Calculated properties

Compound	Symmetry	System	Functional	Work function [eV]
(100)-oriented LaBi3Mn4O12 surface	Pm	top layer 2 O, then O	r2SCAN	4.50
(001)-oriented YbRh2Ge2 surface	I4/mmm	top layer a half-occupied layer of Yb, then Ge	r2SCAN	2.48
(10-11)-oriented Ti3Ni4 surface	R-3	top layer Ti, then Ni	r2SCAN	3.93
(111)-oriented rock-salt DyP surface	-	top layer a half-occupied layer of Dy, then P	r2SCAN	1.85